First-principles data

- monoclinic V₃TlO₈ (100) (space group P2₁/m): DFT-r2SCAN ionization potential 6.98 eV
- orthorhombic InK₅S₄ (111) (space group Pbca): r2SCAN+rVV10 ionization potential 2.94 eV